DFT results

HSE06 hybrid DFT predicts that interstitial Ga near the interface of amorphous SiO2 on amorphous InGaZnO4 (model 2) (2.3 Å into the amorphous SiO2 from interface 2, bonded to 4 O at charge +3, bonded to 1 O at charge +1) (remark: one site in one model; one charge is only metastable; not converged with the cell's size; its depth differs with its charge; this method missed its lab check) has a (+3/+2) charge transition level above the a-InGaZnO4 VBM of 2.83 eV, a CTL (+3/+2) depth below the a-InGaZnO4 CBM of -0.21 eV, a (+3/+2) charge transition level above the a-SiO2 VBM of 3.69 eV and a CTL (+3/+2) depth below the a-SiO2 CBM of 3.79 eV.